Computed values

[HSE] BaClBr (P4/nmm): calculated band gap = 5.79 eV
[r2SCAN+D3(BJ)+SOC] In4As3Bi (#38): volume = 30.4 Å³ per atom
[HSE] Rb2NaInICl3 (#6): highest zone-centre vibration of the computed cell = 158.4 cm⁻¹
[OFR2] hcp Ba (P63/mmc), started as Cmcm (remark: doubtful): mean Fermi velocity = 2.323 10⁵ m/s